| formula | method | remark | log10 k_fwd (s⁻¹) at 200 °C | log10 k_fwd (s⁻¹) at 300 °C | log10 k_fwd (s⁻¹) at 400 °C | log10(k_rev/s⁻¹) at 300 °C, per site at unit coverages |
|---|---|---|---|---|---|---|
| carbon-depositing step CC(C)O* → CCO* + C* on the (10-15) face of ruthenium | harmonic transition-state theory on r²SCAN+rVV10//rev-vdW-DF2 | the same calculation in rev-vdW-DF2 missed its lab check on barriers | 5.1 | 6.6 | 7.7 | -0.4 |